Computed values

(010) Al5As3S3 surface [#25] by the study of adsorption in HSE06+D4 (starting from r2SCAN's structures) → S adsorption energy (HSE06+D4) -0.20 eV
(010) HfGe2 surface [#63] by the study of adsorption in HSE06+D4 (starting from r2SCAN's structures) → S adsorption energy (HSE06+D4) -1.44 eV
(111) ThCu4Ag surface [#216] by the study of adsorption in HSE06+D4 (starting from r2SCAN's structures) → S adsorption energy (HSE06+D4) -2.58 eV
(100) Pd8SbAs2 surface [#12] by the study of adsorption in HSE06+D4 (starting from r2SCAN's structures) → S adsorption energy (HSE06+D4) -0.974 eV
(101) Zr5TiN6 surface [#12] by the study of adsorption in HSE06+D4 (starting from r2SCAN's structures) → S adsorption energy (HSE06+D4) -3.39 eV
Nd2Cu3Ga5 [P-4m2], (112) surface by the study of adsorption in HSE06+D4 (starting from r2SCAN's structures) → S adsorption energy (HSE06+D4) -2.072 eV
IrCuB [Fdd2], (010) surface by the study of adsorption in HSE06+D4 (starting from r2SCAN's structures) → S adsorption energy (HSE06+D4) -1.86 eV
(100) ordered Ga0.25Al0.75As surface [#215] by the study of adsorption in HSE06+D4 (starting from r2SCAN's structures) → S adsorption energy (HSE06+D4) -0.40 eV
Cu2CdSnTe2S2 [Fmm2], (001) surface by the study of adsorption in HSE06+D4 (starting from r2SCAN+rVV10's structures) → S adsorption energy (HSE06+D4) 0.89 eV
(010) Cu2ZnIn2S5 surface [#8] by the study of adsorption in HSE06+D4 (starting from r2SCAN's structures) → S adsorption energy (HSE06+D4) 0.28 eV
(100) Ti3AlC4 surface [#221] by the study of adsorption in HSE06+D4 (starting from r2SCAN's structures) → S adsorption energy (HSE06+D4) -2.07 eV
(001) AgCuHgSnTe4 surface [#82] by the study of adsorption in HSE06+D4 (starting from r2SCAN+rVV10's structures) → S adsorption energy (HSE06+D4) 0.36 eV